Calculated properties

According to r2SCAN, tetragonal WTaSi4(111) [#123] has a WF of 4.1 eV.

At the r2SCAN+rVV10 level, the (211) surface of BiSnSe2 [P4/mmm] (remark: perhaps lowered by a distortion) shows a surface energy per unit area of 0.2 J m⁻².

According to r2SCAN, orthorhombic NbSiB [#63] (spin-orbit: if heavy) has an electrical resistivity of a square nanowire 8 nm wide at 300 K (r2SCAN, with any SOC correction) of 25.0 μΩ cm.

At the HSE06 level, antifluorite K2O (temperature: 300) shows a κL along c at 300 K (HSE06, phonon BTE) of 3.70 W m⁻¹ K⁻¹.

At the Meep, on r2SCAN with the gap of HSE06 level, TiSnO3 [R3m] shows an efficiency η of a metalens zone (λ = 633 nm) of 67 %.

At the r2SCAN+rVV10 level, monoclinic Zn2HgK2GeTe6(10-1) [#15] (remark: perhaps lowered by a distortion) shows a surface energy per unit area of 0.3 J m⁻².

According to r2SCAN, ZrMoGe [P-62m] has a G-modulus of 83 GPa and a Young's modulus of elasticity of 214 GPa.

At the r2SCAN level, tetragonal Pt2ZrHfGe2 [#115] shows an E_form of -1.1 eV per atom.